Computed values

We ran DFT (PBE) on NaCl-type SrTe and found that its a-axis lattice constant is 6.718 Å. Experimentally, SrTe (Fm-3m) has a = 6.66 Å (cF8). We ran DFT (PBEsol) on trigonal Cd₂SSe in P3m1, no. 156 and found that its a-axis lattice constant is 4.214 Å and its unit-cell parameter c is 20.66 Å. We ran DFT (PBE) on Ge-III and found that its a-axis lattice constant is 6.016 Å and its unit-cell parameter c is 7.163 Å. When it is measured, a = 5.93, c = 6.98 Å (γ-Ge, tetragonal, decompressed from β-Ge). When the (100) face of orthorhombic AlVLi₂O₄ in Pmmn, no. 59 (10.1 Å thick) is calculated with DFT (PBEsol), the ionization potential is 2.49 eV. We ran PBE+D3(BJ) on tetragonal SnGeO₄ in P-42₁m, no. 113 and found that its mean atomic volume is 11.1 Å³ per atom. When the (110) face of cubic AlSb (15.4 Å thick) is calculated with DFT-LDA, the surface energy is 0.73 J/m2. We ran r2SCAN meta-GGA on the (010) face of monoclinic Al₂AsN in Cm, no. 8 (8.9 Å thick) and found that its surface energy is 0.49 J/m2. When the (0001) surface of Ni3Sn in P63/mmc (6.3 Å film) is calculated with DFT (PBEsol), the E_vac − EF is 4.80 eV. We ran DFT (PBEsol) on a neutral Zr-on-Ti antisite in ZrTi2N3 in P-3m1 (24-atom cell, from the pure elements) (remark: doubtful: it includes the strain energy of another functional's geometry) and found that its energy of formation is 0.04 eV. We ran PBE+U on Cu substituting for Mg (site 2 of 3) in Mg2ZnO3 in P-6m2 (25% Cu) and found that its net μ_spin per cell is 1 μ_B and its maximum atom-resolved spin moment is 0.753 μ_B. When a film with its surfaces parallel to the (0001) planes of TaSi₂ (ca. 9 Å thick) is calculated with DFT-LDA, the E_vac − EF is 4.26 eV. When triclinic PbSn₃Ba₄S₈ in P1, no. 1 is calculated with r2SCAN meta-GGA (remark: doubtful), the CBM effective mass is 0.62 m_0. We ran DFT (PBEsol) on orthorhombic AlGa₄P₅ in Imm2, no. 44 and found that its mean atomic volume is 20.4 Å³ per atom. We ran r2SCAN meta-GGA on the Bi_Y defect (site 1 of 2) in rhombohedral AlY₂LaO₆ in R3, no. 146 (substituted fraction x = 1/6) and found that its substitutional energy is 6.72 eV. When the Sn_Al defect (next to 2 As and 2 P) in triclinic Al₃Ga₃P₅As in P1, no. 1 (substituted fraction x = 1/6) is calculated with MACE-MPA-0 (machine-learned potential), the substitutional energy is 1.24 eV. When a 2D sheet of rhombohedral GaS in R-3m, no. 166 (thickness of 2 layers) is calculated with PBE+D3(BJ), the cleavage energy Ecl is 0.30 J/m2. When the (11-20) face of CuPt-ordered GaInP₂ (4.1 Å thick) is calculated with DFT (PBE), the mean NN distance is 2.369 Å, the vertical distance between the film's topmost and bottommost nuclei is 2.666 Å and the separation of the closest pair of atoms is 2.310 Å. We ran DFT-LDA on orthorhombic GeSi₄C in Imm2, no. 44 and found that its a-axis lattice constant is 3.562 Å, its b-axis lattice constant is 3.627 Å and its unit-cell parameter c is 15.46 Å. We ran MACE-MPA-0+D3(BJ) (machine-learned potential) on Br substituting for I (next to 3 Mn) in PbMnI4 in R-3m (1 in 16) and found that its substitutional energy is -0.33 eV. We ran EAM (force field) on Ti2W3 in C2/m and found that its Hill-averaged shear modulus GH is 92.04 GPa, its Hill-averaged Young's modulus is 237.7 GPa, its Poisson's ratio (Voigt–Reuss–Hill average) is 0.291, its polycrystalline longitudinal elastic wave velocity vl is 4.929 km s⁻¹, its transverse acoustic velocity vT in polycrystalline form is 2.675 km s⁻¹ and its Debye temperature from elastic constants is 347.6 K. We ran DFT (PBEsol) on a film with its surfaces parallel to the (001) planes of W (around 8 angstroms thick, outermost tungsten swapped out for silver) and found that its mean NN distance is 2.578 Å, its z_max − z_min of the atomic positions is 7.938 Å and its minimum distance d_min from a substitution site to any atom in the rest of the slab is 2.615 Å. When the V_Se⁰ defect (site 6 of 7) in triclinic Ga₈Se₇S in P1, no. 1 (32 atoms per supercell) is calculated with PBE+D3(BJ), the mean radial displacement of the defect's first coordination shell (positive outward) is -0.208 Å and the largest displacement magnitude among host-lattice atoms is 0.221 Å. When alpha-Ta₂C in P-3m1, no. 164 is calculated with DFT (PBE) (remark: doubtful), the Fermi velocity averaged over the Fermi surface is 4.083 10⁵ m/s. We ran Stillinger-Weber (force field) on zinc-blende CdSe in F-43m and found that its K0 is 54 GPa. Experiment gives CdSe (P63mc) a bulk modulus of 53 GPa.